Calculated properties

Q: What does rev-vdW-DF2//r2SCAN+rVV10 give for the reaction O-H* + RuCp2 → O-Ru(C5H5)* + CpH (RuCp2 = bis(cyclopentadienyl)ruthenium) on amorphous SiO2 with 4.1 OH per nm² (1.45 nm² cell) (remark: r2SCAN+rVV10 missed its lab check on barriers; one patch of a glass that a learned potential made; the reference surface relaxed to a lower form; the slab has a lower form)?
A: The saddle-point energy relative to the isolated reactants is 0.64 eV.